Be4Te3O (P-43m)
functional: RPA@r²SCAN
formation energy referenced to the F-43m phases of BeTe and BeO: 428.3 meV per atom

Be2TeO (P-4m2)
functional: SCAN+rVV10
remark: doubtful: the cell and its end members may not have kept one structure
formation energy referenced to the F-43m phases of BeTe and BeO: 755.6 meV per atom